Computed values

## monoclinic ordered MoS0.5SeTe0.5 (P21/m), (001) plane strained biaxially by +2.4%
PBE+D3(BJ) results
hole mass (harmonic mean over directions): 0.880 m_e
energy relative to the unstrained cell: 13.69 meV/atom
mean in-plane stress, positive in tension: 4.389 GPa